Computed values

conversion of H$_2$O$_2$ and SiH$_2$(OH)(SiH$_2$OH) to H$_2$O and SiH$_2$(OH)(OSiH$_2$OH) in an aqueous medium, 1 molar in pure water, molecules treated as undissociated, explicit solvent omitted | PBE0-D3(BJ)/SMD//B3LYP-D4 (remark: checked against only a few measurements) | Gibbs energy of reaction at 25 °C: -543.8 kJ/mol